Calculated properties

Task: estimate the r2SCAN+rVV10 result for the reaction Ru(cymene)(chd·H)* + H2 → RuH(cymene)(chd·H)* + H* (with that H on an atom that held the fragment) on amorphous Si3N4 with 4.3 NH2 and 4.3 NH per nm², carrying the product of N-H* + Ru(cymene)(chd) → N-Ru(cymene)(chd·H)* (1.16 nm² cell) (remark: not checked against measurements; its edge-sharing tetrahedra may be unusually reactive; one patch of a glass that a learned potential made; the reference surface relaxed to a lower form; the slab has a lower form; the surface rearranged as it relaxed).
Answer: reaction energy (from the separated reactants to the adsorbed products) 0.13 eV

Q: What does transition-state theory on optB88-vdW//r2SCAN+rVV10 give for SiH3(NSi2H6) adsorbed on a full inhibitor layer of aniline (bound by aniline → C6H6N* + ½ H2; 4.5 per nm²), less one molecule per cell, on clean TiN(100) (in-plane cell area 1.78 nm²) (remark: not checked against measurements; with estimated vibrations)?
A: The Arrhenius activation energy of molecular desorption (250 °C) is 1.14 eV, the log10 of the rate constant of molecular desorption in s⁻¹ (150 °C) is 6.4, the log10 of the rate constant of molecular desorption in s⁻¹ (250 °C) is 9.0 and the log10 of the rate constant of molecular desorption in s⁻¹ (350 °C) is 10.8.